Calculated properties

Compound, Space group, Method, Result
W₃SiGe₅, C2, SG4, mixing energy relative to WSi₂ and WGe₂ in the P6222 structure 14.51 meV per atom
CsBa2TlI6, R3, DFT-r2SCAN, direction-averaged hole mass m_h (harmonic mean) 2.842 m_0